Compound	Space group	Case	Theory	Remark	Result
m-HfO<sub>2</sub>(-111) surface, adsorbate-free	-	reaction TiCl4 → TiCl3* + Cl* (dissociative adsorption), simulation box cross-sectional area: 1.31 nm2	r2SCAN+rVV10	not checked against measurements	adsorption energy E<sub>ads</sub> of the reactant (negative = exothermic) -3.14 eV; energy change on forming the product from the separated reactants -3.05 eV; reaction energy from the separated reactants to the product, at the best site found -3.12 eV
c-BAs	-	yttrium atom occupying a boron lattice site (YB), defect charge +2, Y in a relaxed off-site position, scattering by free carriers excluded, 1e20 defects per cm³	r2SCAN + T-matrix and Boltzmann transport	this method missed its lab check on dopants that give free carriers; rough, as its electronic state depends on the k-points; sensitive to a small gap between the defect's levels	relative reduction in κ<sub>ph</sub> (300 K) 94 %; increase in thermal resistivity at 300 K 12 m K/kW
alpha-quartz SiO<sub>2</sub>	P3<sub>2</sub>21	gallium–magnesium complex (GaSi–MgSi), ground-state configuration in each charge state	HSE	the pair may not be bound; its two charges lie on unlike sites or axes; not checked against measurements	double acceptor level (2-/-) above E<sub>v</sub> 3.50 eV
hydroxyl-covered (0001) face of alpha-Al<sub>2</sub>O<sub>3</sub> bearing 15.3 bridged OH groups per square nanometre	-	C atom (bonded to H, O and 2 C; one of 3 alike) of intact adsorbed Al(OiPr)3, coverage 0.73 × 10¹⁴ cm⁻²	PBEsol ΔSCF on r2SCAN+rVV10 geometries	not checked against measurements	core-level C 1s binding-energy shift (relative to C bonded to H, O and 2 C in gaseous Al(OiPr)3) -1.08 eV
monoclinic ZrO<sub>2</sub>(-111) ALD starting surface with 4.5 bridging hydroxyls (OH) per nm²	-	reaction O-Zr(C5H5)(NMe2)2* + O3 → O-Zr(C5H5)(NMe2)(NMeCH2-OOOH)* (oxidant's insertion; following O-H* + ZrCp(NMe2)3 → O-Zr(C5H5)(NMe2)2* + HNMe2; the grafted Zr is bonded to two O of the surface), slab model with a 1.33 nm² lateral cell	r2SCAN+rVV10	not checked against measurements; a barrierless path may exist; a lower path may exist; a spin crossing wasn't calculated; one determinant describes ozone poorly; other bonds change too	ΔE‡ measured from the infinitely separated reactants -0.38 eV; ΔE‡_rev (referenced to an intermediate) 2.46 eV
an O vacancy in amorphous Ga-Zn oxide (Ga:Zn = 5:1)	-	174-atom sample no. 4	r2SCAN + transition-state theory	a learned potential made the glass; not checked against measurements; corrected for the glass's own relaxation	log10 of the defect diffusivity in cm²/s, charge +2, 100 °C -24.1; log10 of the defect diffusivity in cm²/s, charge +2, 200 °C -19.2; log10 of the defect diffusivity in cm²/s, charge +2, 300 °C -16.1; log10 of the defect diffusivity in cm²/s, charge +2, 400 °C -13.9
gaseous GeMe(CF3)	-	name: methyl(trifluoromethyl)germanium	G0W0@ωB97X-D3(BJ)//ωB97X-D3(BJ)	not checked against measurements	IE of occupied level 11, numbered from the top with degenerate levels merged 22.8 eV; IE of occupied level 12, numbered from the top with degenerate levels merged 23.0 eV; IE of occupied level 13, numbered from the top with degenerate levels merged 37.5 eV; IE of occupied level 14, numbered from the top with degenerate levels merged 39.8 eV
5-coordinate surface site on α-AlF<sub>3</sub>(01-12)	-	ligand transfer F* + AlCl(CH3)2 → CH3* + AlFCl(CH3), which hands CH3 to a top Al atom (originally bonded to 5 F), periodic surface cell, 1.92 nm² in area	rev-vdW-DF2//r2SCAN+rVV10	not checked against measurements	ΔE of the deepest bound state found vs. the separated reactants -1.84 eV; ΔE (most strongly bound state found → separated products) 2.64 eV
cubic Y<sub>2</sub>O<sub>3</sub>	Ia-3	fluorine–vacancy complex (FO–VO), charge 0, spin 1/2, about C1 symmetry, nucleus: Y with 5 O at 2.27 to 2.32 Å, 4.05 Å from the atom with the most spin	DD-PBE0 on HSE06 geometries	-	integrated spin magnetization in the atom's Voronoi volume 0.099 electrons
cubic GaAs	-	gold atom occupying a gallium lattice site (AuGa), charge +1, spin 3/2, about C3v symmetry, nucleus: As with 4 Ga at 2.45 to 2.46 Å, 6.21 Å from the atom with the most spin, mean of 3 alike	PBEsol on HSE06 geometries	the ground state is unsure; not a gapped ground state in this method	integrated spin magnetization in the atom's Voronoi volume 0.035 electrons
wurtzite GaN	P6<sub>3</sub>mc	calcium–tin complex (CaGa–SnGa), ground-state configuration in each charge state	HSE	not checked against measurements	V<sub>rel</sub> (q = 0) 17.2 Å³; rate of change of formation energy with (001) in-plane biaxial tensile strain at charge 0 -382 meV/%; strain sensitivity of the defect formation energy under [100] uniaxial tensile stress, signed minimum over orientations (q = 0) -131 meV/%; strain sensitivity of the defect formation energy under [100] uniaxial tensile stress, signed maximum over orientations (q = 0) -129 meV/%
amorphous indium gallium zinc oxide with an atomic ratio of In:Ga:Zn = 1:4:1	-	Ga atom (bonded to 4 O at 1.79 to 1.96 Å), defect-free, melt-quenched sample 7	HSE06 on r2SCAN geometries	such values missed their lab check; a learned potential made the glass	⁷¹Ga NMR quadrupolar coupling parameter C_Q 30.3 MHz